Simulation summary

1. Σ7(321)[-111] symmetric tilt GB of CsCl-type NiAl with Cu replacing Al, GB solute coverage = 1.09 atoms nm⁻²: r2SCAN (remark: not checked against measurements) segregation energy from the same sort of site in bulk NiAl (negative if bound) (most stable site) -0.37 eV